Simulation summary

compound & space group & system & method & remark & result \\
\hline
dissociative electron attachment to gas-phase RuF(OH) yielding Ru(OH)⁻ + F & - & - & ωB97M-V//ωB97X-D3(BJ) & not checked against measurements; a ground state's spin is unsure & thermochemical threshold at 0 K 4.20 eV \\
clean W(110) & - & HfCl4 adsorbed on a full inhibitor layer of trichloro(propyl)silane (bound by Si(nPr)Cl3 → SiC3H7* + 3 Cl*; 1.3 per nm²), 1.48 nm² cell, gas at 10 Pa & transition-state theory on r2SCAN+rVV10 & not checked against measurements; with estimated vibrations & log10 of the equilibrium fractional coverage by the intact molecule at 250 °C, ignoring reactions -4.7 \\
bare Si(100) in the p(2×2) buckled-dimer reconstruction & - & surface Si atom (bonded to 3 Si, and to N of the adsorbate; 0.3 Å below the adsorbate-free surface's top heavy atom) beside reacted SiH(NMe2)3 (split into C4H13N2Si (on Si) and C2H6N (on Si)), coverage 0.85 per nm² & r2SCAN+rVV10 & other products may be lower & length of the shortest silicon–silicon bond 2.35 Å; longest Si–Si bond length 2.41 Å; interatomic distance of the Si-N bond (substrate to adsorbate) 1.74 Å \\
elemental rhodium & Fm-3m & free-standing (111) nanofilm (thickness 1.76 nm), 8 atomic layers, 300 K, current along [1-21] & RPBE on rescaled r2SCAN geometries & not checked against measurements; the relaxation wasn't fully converged; functionals differ widely on its moments & conductance per unit width in the ballistic limit 38.8 G₀/nm; ballistic conductance normalised to cross-sectional area 1.69 ×10¹⁵ S/m²; specific ballistic conductance (G/A) divided by its bulk value 0.749; relative conductivity σ/σ_bulk (constant-τ approximation, same τ for both) 0.630 \\
clean Mo(110) & - & O atom (bonded to Ru) of intact adsorbed RuO4, coverage 0.89 per nm² & r2SCAN on r2SCAN+rVV10 geometries & partly dissociated, with a bond stretched by over 18%; at best metastable, as a reacted form is lower & ground-state q_Bader(O) -0.62 e \\
wurtzite GaN with 8.33% Ca and 8.33% Ti on the cation sublattice & - & (0001) film at +2% biaxial strain, one quasi-random Ga40Ca4Ti4N48 cell & LDA & not checked against measurements & c-axis longitudinal acoustic velocity with piezoelectric stiffening 7.25 km/s \\
amorphous Al2O3 with 7.2 OH per nm² & - & reaction Mo(cht)(CO)3 → Mo(cht)(CO)2* + CO (Mo(cht)(CO)3 = tricarbonyl(cycloheptatriene)molybdenum) at a full inhibitor layer of bis(dimethylamino)dimethylsilane (bound by SiMe2(NMe2)2 + H* → SiC4H12N* + C2H7N; 1.8 per nm²), 1.11 nm² cell, gas at 10 Pa & transition-state theory on HSE06-D3(BJ)//r2SCAN+rVV10 & not checked against measurements; from a constrained structure, not a true saddle; one patch of a glass that a learned potential made; the constraint may raise the top; the slab has a lower form; with estimated vibrations & decadic logarithm of the rate coefficient in s⁻¹ for reaction out of the adsorbed state at 250 °C -11.8 \\
near-interface oxygen vacancy in a-ZrO2/a-SiO2 & - & 2.7 Å into the amorphous ZrO2 from interface 1, at a site bonded to 3 Zr, Fermi level at the VBM of amorphous ZrO2, against O2 molecules & HISS & one site in one model; includes a wider rearrangement of the stack; not converged with the cell's size; a lower structure may be missing; not checked against measurements & formation energy of the defect with charge q = +2 -4.38 eV \\